1. Mo3Si4Ge2 (C2): r²SCAN density 7.248 g cm⁻³, average nearest-neighbour interatomic distance 2.570 Å, lattice parameter a 4.652 Å, lattice parameter b 8.081 Å, c 6.648 Å, conventional unit cell angle β 90.24 °
2. orthorhombic BiCu2In3 (Fmm2, no. 42): PBEsol density 9.280 g cm⁻³, average nearest-neighbour interatomic distance 2.791 Å, lattice parameter a 5.405 Å, lattice parameter b 9.514 Å, c 9.471 Å, average distance from the Cu site to its 10 nearest neighbors 2.821 Å
3. orthorhombic BiMoN3 (Ama2, no. 40): r²SCAN density 7.367 g cm⁻³, average nearest-neighbour interatomic distance 1.946 Å, lattice parameter a 3.781 Å, lattice parameter b 14.45 Å, c 5.725 Å, average distance from the Bi site to its 6 nearest neighbors 2.498 Å
4. orthorhombic Hg4SSe3 (Amm2, no. 38): r²SCAN density 7.731 g cm⁻³, average nearest-neighbour interatomic distance 2.626 Å, lattice parameter a 4.331 Å, lattice parameter b 8.669 Å, c 12.26 Å, average distance from the Hg site to its 4 nearest neighbors 2.654 Å